compound & symmetry & system & functional & N(E) within ~0.2 eV of E$_{F}$ [states/eV per atom] \\
\hline
monoclinic GeSiZr$_{2}$ & P2$_{1}$/m & (010) surface plane, 3.9 Å thick & r²SCAN & 0.551 \\